Calculated properties

## NbRuRhAl (P4mm)
vdW-DF3-opt2 results
density of states within about 0.2 eV of the Fermi energy: 0.656 states/eV per atom
Fermi-surface average of v_F: 4.039 10⁵ m/s

## In₂Ga₅As₆Sb (Cm), Gaᵢ⁰ defect, vs. pure elements, 42 atoms/cell
BEEF-vdW results
remark: doubtful: it includes the strain energy of another functional's geometry
defect formation enthalpy ΔH_f: 2.27 eV

## Co5NiAg2 (Cm), Pt substituting for Ag (next to 2 Ag and 11 Co), 1 in 6
HSE06 results
remark: doubtful: it includes the strain energy of another functional's geometry
substitution energy: -1.57 eV

## VWSn (I4/mmm)
optB88-vdW results
density of states within about 0.4 eV of the Fermi energy: 0.829 states/eV per atom

## TaIr (Pmma), W_Ir defect (site 1 of 2), 8.33% W doping
r2SCAN results
density of states within about 0.4 eV of the Fermi energy: 0.729 states/eV per atom

## Zn2SnSe4 (P-42m), neutral Se vacancy, 28-atom cell, from the pure elements
PBEsol results
defect formation enthalpy ΔH_f: 1.60 eV

## (1 0 0)-oriented HfPd₂Cu surface (I4/mmm), 9.8 Å slab
r²SCAN+SOC results
remark: doubtful: it includes the strain energy of another functional's geometry
E_surf: 2.14 J/m^2

## In3Se2S2 (C2/m), (110) surface, 14.8 Å film
PBEsol+D3(BJ) results
ionization potential: 5.41 eV

## Ta2Nb2MoSe10 (R3m), neutral Se vacancy (site 8 of 10), 45-atom cell, from the pure elements
HSE06+D3(BJ) results
remark: doubtful: it includes the strain energy of another functional's geometry
defect formation enthalpy ΔH_f: 2.79 eV

## AlB2-type MoB₂, Cr_Mo defect, 1 of 8 replaced
PBEsol+SOC results
density of states within about 0.4 eV of the Fermi energy: 0.526 states/eV per atom
maximum local spin moment: 1.626 μB
magnitude of the largest atomic orbital magnetic moment: 0.003 μB

## WTe₂ (P6̄m2), freestanding sheet, 1-layer
vdW-DF-cx results
m_h* (harmonic average over directions): 0.438 m0

## Sr3Au2Sn (P4/mmm), (101) surface, 3.6 Å film
r2SCAN results
E_surf: 0.76 J/m^2

## ordered La₄Ge₂.₅Sn₀.₅ (I4̄), As_Ge defect (site 1 of 2), 1 of 10 replaced
vdW-DF2 results
remark: doubtful: it includes the strain energy of another functional's geometry
substitution energy: -1.14 eV

## CuGeNO (Pmc21), (010) surface, 6.7 Å film
SOGGA results
CBM depth below vacuum: 4.53 eV

## (1 0 0)-oriented NbCuAl surface (I4mm), 5.7 Å slab
MACE-MPA-0 (machine-learned potential) results
E_surf: 1.88 J/m^2

## Hf2ZrMo3N6 (P-62m), (10-10) surface, 4.4 Å film
r2SCAN results
work function: 3.97 eV

## (101̄0)-oriented Cs₂ThI₆ surface (P3̄m1), 7.2 Å slab
PBEsol results
CBM depth below vacuum: 2.42 eV

## ZrTi2In5 (I4/mmm), (100) surface, 4.3 Å film
PET-OMat-S (machine-learned potential) results
E_surf: 1.03 J/m^2

## Hf5Pd3 (P4/mmm), (110) surface, 4.6 Å film
r2SCAN results
average distance from each atom to its closest neighbor: 2.678 Å
slab thickness between the outermost nuclei: 2.371 Å
minimum interatomic distance: 2.654 Å

## MnFeRh₄Al₂ (P4/mmm), V_Al⁰ defect (site 1 of 2), supercell of 32 atoms
PBEsol results
average outward displacement of the defect's nearest neighbors: -0.029 Å
maximum host-atom displacement: 0.033 Å

## Ti₂RhN (R3̄m)
r2SCAN results
density of states within about 0.4 eV of the Fermi energy: 0.663 states/eV per atom

## Sr₃Al₂Sn₄ (C2/m), In_Al defect, 1 of 6 replaced
PBEsol results
substitution energy: -0.02 eV

## trirutile WV₂O₆, Mo_W defect, 1 of 4 replaced
HSE06 results
density of states within about 0.4 eV of the Fermi energy: 0.079 states/eV per atom
spin polarization around the Fermi energy: 100 %
total magnetization of the cell: 16 μB
maximum local spin moment: 1.613 μB

## Zr₂TiSiO₈ (Pm)
mBEEF results
volume: 12.1 Å³/atom

## Ca₂RuSi₂ (C2/m)
r2SCAN results
lattice parameter along the a axis: 10.86 Å
b-axis length: 4.299 Å
length of lattice vector c: 10.31 Å

## Sr₃GeO (Pnma)
PBEsol0 results
calculated largest energy gap near the Fermi level: 1.527 eV
calculated electronic gap between occupied and empty levels: 1.527 eV

## ordered PbS₀.₅Se₀.₅ (I4₁/amd)
r2SCAN results
volume: 28.1 Å³/atom

## MgAu₈Al₂ (P1̄), Ga_Al defect, 1 of 6 replaced
r2SCAN results
density of states within about 0.4 eV of the Fermi energy: 0.237 states/eV per atom

## (101̄0)-oriented ZrNi₃Ge₂ surface (P6₃/mmc), 3.4 Å slab
r²SCAN+rVV10 results
calculated bandgap: 0.00 eV

## CsThS₂F (P2₁/m)
r2SCAN results
remark: doubtful
electron effective mass: 1.24 m0

## (1 1 0)-oriented In₈Sn surface (I4/mmm), 6.8 Å slab
r2SCAN results
E_surf: 0.38 J/m^2

## SnSTe (Imma), V_Sn⁰ defect (6-fold site), supercell of 36 atoms
r2SCAN results
density of states within about 0.4 eV of the Fermi energy: 0.186 states/eV per atom